Computed values

| crystal | symmetry | case | functional | remark | result |
|---|---|---|---|---|---|
| ordered In0.25Al0.75P0.5As0.5 | Cm, No. 8 | (010) surface, 6.0 Å film | PET-MAD-S 1.6 (machine-learned potential) | - | surface energy σ 0.88 J m-2 |
| ZnHfMg | P4/nmm, No. 129 | (100) surface, 8.0 Å film | HSE06 | doubtful: it includes the strain energy of another functional's geometry | surface energy σ 1.39 J m-2 |
| Ni4GdGe | Cmmm, No. 65 | - | HSE06 | - | calculated energy gap 0.00 eV |
| In3La10Sb3 | P-62m, No. 189 | neutral Sb_i, 32-atom cell, from the pure elements | PBEsol | - | E_f -1.98 eV |